r2SCAN meta-GGA gives an interstitial lithium atom complexed with a zirconium-for-hafnium substitution (Liᵢ–Zr_{Hf}) in monoclinic HfO₂ a binding energy (positive if they attract) (Zr_Hf(0) + Li_i(+1) → Zr_Hf–Li_i(+1)) of 0.01 eV.